DFT results

Zr4SnPN2 (P-6m2), (11-20) surface, 5.0 Å film; PBEsol; vacuum work function: 3.46 eV
Ba4Au3Zn (No. 25), Ga substitutional on Zn (GaZn), 1 in 4; LDA; electronic density of states near the Fermi level (within about 0.4 eV): 0.688 states/eV per atom
Pt4Au(110) slab (No. 87), 13.3 Å film; HSE06; vacuum work function: 5.31 eV
GdFeC2 (Amm2); PBEsol (remark: doubtful); electronic density of states near the Fermi level (within about 0.2 eV): 0.517 states/eV per atom; Fermi velocity averaged over the Fermi surface: 1.891 10⁵ m/s; near-EF spin polarization: 21.73 %; maximum local spin moment: 6.895 μ_B